Computed values

Task: estimate the r²SCAN+rVV10//rev-vdW-DF2 result for CH3 adsorbed on Mo(110) precovered with 2.9 (CH3)3CN per nm² (1.75 nm² cell) (remark: the same calculation in rev-vdW-DF2 missed its lab check on clean surfaces).
Answer: adsorption energy (negative if bound) -2.48 eV